{"compound": "Cs4TiSe4", "space_group": "P-43m", "method": "DFT (PBEsol)", "static dielectric constant": 8}
{"compound": "Ga2 In1 N6 Sc3", "space_group": "#156", "system": "-2.4% (0001) biaxial strain", "method": "DFT (r2SCAN)", "static dielectric constant": 37}
{"compound": "ordered GaP0.5As0.5", "space_group": "#31", "method": "DFT (r2SCAN)", "static dielectric constant": 12}
{"compound": "KBe2BO3F2", "space_group": "R32", "system": "at 10 GPa", "method": "DFT (PBEsol)", "static dielectric constant": 5}
{"compound": "TiO2 (titania)", "space_group": "#155", "method": "DFT (PBE)", "static dielectric constant": 6, "experimental value": "TiO2 (phase not stated): static permittivity = 85 (at 10 GHz)"}
{"compound": "hexagonal LaCl3", "space_group": "P63/m", "system": "+3.6% biaxial strain in the (0001) plane", "method": "DFT (PBE)", "static dielectric constant": 10, "experimental value": "unstrained LaCl3 (hexagonal, P63/m): static permittivity = 8.45 (single crystal, in the basal plane, 293 K, IR reststrahlen reflection fit)"}
{"compound": "Na1 S3 Ta1", "space_group": "#161", "method": "DFT (PBEsol)", "remark": "doubtful", "static dielectric constant": 71}
{"compound": "Ge1 O12 Si2 Sn3", "space_group": "#3", "system": "external pressure of 2.5 GPa", "method": "DFT (PBE)", "static dielectric constant": 8}
{"compound": "RbLiSO4 (rubidium lithium sulfate)", "space_group": "#173", "method": "DFT (PBE)", "static dielectric constant": 6}
{"compound": "S1 Se3 Te1 Zn5", "space_group": "#44", "system": "+1.6% (001) biaxial strain", "method": "DFT (PBE)", "remark": "doubtful", "static dielectric constant": 11}
{"compound": "monoclinic hafnium dioxide", "space_group": "#14", "system": "external pressure of 6 GPa", "method": "DFT (PBEsol)", "static dielectric constant": 17, "experimental value": "HfO2 (monoclinic, P21/c) at ambient pressure: static permittivity = 18 (298 K, approximate)"}
{"compound": "Al2O3 (aluminium oxide)", "space_group": "#148", "method": "DFT (PBEsol)", "static dielectric constant": 9, "experimental value": "Al2O3 (alumina): static permittivity = 9.9 (ceramic)"}